Computed values

We ran r²SCAN+D3(BJ) on ZrSc2Pt3Cd3 (No. 38) and found that its ΔHf is -0.80 eV atom⁻¹.